1. cubic SrTiO3 (Pm-3m) with H on 4.17% of the O sites (2.1×10²¹ cm⁻³), periodic array of neutral dopants, at the undoped r2SCAN lattice, no spin-orbit coupling: HSE06 on r2SCAN geometries (remark: not checked against measurements) free-electron density normalized to the dopant density (n/N_dop) 1, theoretical band gap of the pristine host 3.307 eV
2. Bi-substituted ZnO (P63mc, Zn-site dopant fraction 6.25%, dopant concentration 2.6×10²¹ cm⁻³), periodic array of neutral dopants, at the undoped r2SCAN lattice, no spin-orbit coupling: LAK on r2SCAN geometries (remark: not checked against measurements; one dopant per cell can't show mixed charge states) free-electron density normalized to the dopant density (n/N_dop) 1
3. 2H-MoTe2 (P63/mmc) with I on 1% of the Te sites (2.6×10²⁰ cm⁻³), bulk layered crystal, periodic array of neutral dopants, at the undoped r2SCAN+rVV10 lattice, no spin-orbit coupling: TASK on r2SCAN+rVV10 geometries (remark: not checked against measurements) free-electron density normalized to the dopant density (n/N_dop) 1
4. ZnO (P63mc) with I on 1.39% of the O sites (5.9×10²⁰ cm⁻³), periodic array of neutral dopants, at the undoped r2SCAN lattice, no spin-orbit coupling: r²SCAN (remark: not checked against measurements) free-electron density normalized to the dopant density (n/N_dop) 1
5. α-Ga2O3 (R-3c) with H on 1.04% of the O sites (6.5×10²⁰ cm⁻³), periodic array of neutral dopants, at the undoped r2SCAN lattice, no spin-orbit coupling: r²SCAN (remark: not checked against measurements) free-electron density normalized to the dopant density (n/N_dop) 1
6. wurtzite CdSe (P63mc) with Al on 2.78% of the Cd sites (4.9×10²⁰ cm⁻³), periodic array of neutral dopants, at the undoped r2SCAN+rVV10 lattice, no spin-orbit coupling: HSE06 on r2SCAN geometries (remark: not checked against measurements) free-electron density normalized to the dopant density (n/N_dop) 1, theoretical band gap of the pristine host 1.556 eV
7. InSb (F-43m) with Te on 6.25% of the Sb sites (9.0×10²⁰ cm⁻³), periodic array of neutral dopants, at the undoped r2SCAN+rVV10 lattice, no spin-orbit coupling: r²SCAN (remark: not checked against measurements) free-electron density normalized to the dopant density (n/N_dop) 1
8. Mo-substituted ZnO (P63mc, Zn-site dopant fraction 6.25%, dopant concentration 2.6×10²¹ cm⁻³), periodic array of neutral dopants, at the undoped r2SCAN lattice, site symmetry m, no spin-orbit coupling: LAK on r2SCAN geometries (remark: not checked against measurements; another form is close in energy, and other methods may prefer it; one dopant per cell can't show mixed charge states) free-electron density normalized to the dopant density (n/N_dop) 1
9. InGaZnO4 in the R3m structure with 11.1% Sc occupancy of the Zn positions (dopant density 1.4×10²¹ cm⁻³), crystal with Ga and Zn in separate layers, periodic array of neutral dopants, at the undoped r2SCAN lattice, no spin-orbit coupling: r²SCAN (remark: not checked against measurements) free-electron density normalized to the dopant density (n/N_dop) 1
10. InAlP2:S (space group P-4m2) with S substituting 3.12% of P, [S_P] = 6.8×10²⁰ cm⁻³, ordered alloy, periodic array of neutral dopants, at the undoped r2SCAN lattice, no spin-orbit coupling: HSE06 on r2SCAN geometries (remark: not checked against measurements) free-electron density normalized to the dopant density (n/N_dop) 1, theoretical band gap of the pristine host 2.267 eV
11. Zr-substituted α-Ga2O3 (R-3c) ([Zr] = 1.3×10²¹ cm⁻³, 3.12% of Ga sites), periodic array of neutral dopants, at the undoped r2SCAN lattice, no spin-orbit coupling: r²SCAN (remark: not checked against measurements) free-electron density normalized to the dopant density (n/N_dop) 1
12. MgZnO2 in space group Pmc2₁ with 3.12% In substitution on the Zn sublattice, 6.6×10²⁰ cm⁻³, ordered alloy, periodic array of neutral dopants, at the undoped r2SCAN lattice, no spin-orbit coupling: r²SCAN (remark: not checked against measurements) free-electron density normalized to the dopant density (n/N_dop) 1
13. GaAlAs2 (P-4m2) containing 1.4×10²¹ S atoms/cm³ in place of 6.25% of the As atoms, ordered alloy, periodic array of neutral dopants, at the undoped r2SCAN lattice, no spin-orbit coupling: LAK on r2SCAN geometries (remark: not checked against measurements) free-electron density normalized to the dopant density (n/N_dop) 1
14. Hf-substituted α-Ga2O3 (R-3c) ([Hf] = 1.3×10²¹ cm⁻³, 3.12% of Ga sites), periodic array of neutral dopants, at the undoped r2SCAN lattice, no spin-orbit coupling: r²SCAN (remark: not checked against measurements) free-electron density normalized to the dopant density (n/N_dop) 1
15. InGaZnO4 in the R3m structure with 11.1% Y occupancy of the Zn positions (dopant density 1.4×10²¹ cm⁻³), crystal with Ga and Zn in separate layers, periodic array of neutral dopants, at the undoped r2SCAN lattice, no spin-orbit coupling: HSE06 on r2SCAN geometries (remark: not checked against measurements) free-electron density normalized to the dopant density (n/N_dop) 1, theoretical band gap of the pristine host 2.995 eV
16. Ti-substituted GaN (P63mc, Ga-site dopant fraction 6.25%, dopant concentration 2.7×10²¹ cm⁻³), periodic array of neutral dopants, at the undoped r2SCAN lattice, site symmetry m, no spin-orbit coupling: TASK on r2SCAN geometries (remark: not checked against measurements; another form is close in energy, and other methods may prefer it; one dopant per cell can't show mixed charge states; dopant states pin the Fermi level, so the carrier count is an estimate) free-electron density normalized to the dopant density (n/N_dop) 0.06
17. Hf-substituted ZnO (P63mc, Zn-site dopant fraction 6.25%, dopant concentration 2.6×10²¹ cm⁻³), periodic array of neutral dopants, at the undoped r2SCAN lattice, site symmetry 3m, no spin-orbit coupling: r²SCAN (remark: not checked against measurements; another form is close in energy, and other methods may prefer it) free-electron density normalized to the dopant density (n/N_dop) 2
18. ZnSe (F-43m) at 6.25% Br occupancy of the Se site (1.4×10²¹ Br atoms per cm³), periodic array of neutral dopants, at the undoped r2SCAN lattice, no spin-orbit coupling: r²SCAN (remark: not checked against measurements) free-electron density normalized to the dopant density (n/N_dop) 1
19. Te-doped GaP (F-43m, 3.9×10²⁰ cm⁻³, 1.56% of P sites substituted), periodic array of neutral dopants, at the undoped r2SCAN lattice, no spin-orbit coupling: r²SCAN (remark: not checked against measurements) free-electron density normalized to the dopant density (n/N_dop) 1
20. I-doped ZnTe (F-43m, 5.6×10²⁰ cm⁻³, 3.12% of Te sites substituted), periodic array of neutral dopants, at the undoped r2SCAN+rVV10 lattice, no spin-orbit coupling: LAK on r2SCAN geometries (remark: not checked against measurements) free-electron density normalized to the dopant density (n/N_dop) 1
21. GaP (F-43m) at 6.25% Si occupancy of the Ga site (1.5×10²¹ Si atoms per cm³), periodic array of neutral dopants, at the undoped r2SCAN lattice, no spin-orbit coupling: LAK on r2SCAN geometries (remark: not checked against measurements) free-electron density normalized to the dopant density (n/N_dop) 1
22. anatase TiO2 (I41/amd) with Sb on 1.56% of the Ti sites (4.6×10²⁰ cm⁻³), periodic array of neutral dopants, at the undoped r2SCAN lattice, no spin-orbit coupling: TASK on r2SCAN geometries (remark: not checked against measurements) free-electron density normalized to the dopant density (n/N_dop) 1
23. crystalline InGaZnO4 (R3m) containing 7.7×10²⁰ cm⁻³ of substitutional La on 6.25% of the Zn positions, crystal with Ga and Zn in separate layers, periodic array of neutral dopants, at the undoped r2SCAN lattice, no spin-orbit coupling: LAK on r2SCAN geometries (remark: not checked against measurements) free-electron density normalized to the dopant density (n/N_dop) 1